Simulation summary

Task: estimate the r2SCAN, averaged at 300 K result for Cs3TlCl4 (Pm-3m).
Answer: average hole effective mass 0.808 m_0

Q: What does r2SCAN, averaged at 300 K give for K2CuVSe4 (Fddd)?
A: The average hole effective mass is 1.177 m_0.

Q: What does r2SCAN+rVV10, averaged at 300 K give for Cd3In2Te5Cl2 (Pmma)?
A: The average hole effective mass is 0.54 m_0.

Task: estimate the a calculation of effective masses (r2SCAN on HSE06's structure, without spin-orbit coupling) result for tin(II) tungstate (C2/c).
Answer: average hole effective mass 1.22 m_0, electron density-of-states effective mass 3.988 m_0, lightest principal electron mass 0.786 m_0, maximum directional electron effective mass 7.443 m_0, energy separation to the next conduction band at the CBM 0.67 eV and m*_DOS,h 2.354 m_0

Task: estimate the r2SCAN+rVV10, averaged at 300 K result for Ga3Te4Cl (Cm).
Answer: average hole effective mass 0.66 m_0

Task: estimate the a calculation of effective masses (r2SCAN on HSE06's structure, without spin-orbit coupling) result for Zn2SiO4 (I-42d).
Answer: average hole effective mass 5.41 m_0, electron density-of-states effective mass 0.36 m_0, lightest principal electron mass 0.36 m_0, maximum directional electron effective mass 0.38 m_0, energy separation to the next conduction band at the CBM 3.89 eV and m*_DOS,h 15.72 m_0

Task: estimate the r2SCAN+rVV10, averaged at 300 K result for Ra3SnSe3S (Cmc2_1).
Answer: average hole effective mass 1.62 m_0

Q: What does r2SCAN+rVV10, averaged at 300 K give for RhTeCl (C2/m)?
A: The average hole effective mass is 1.45 m_0.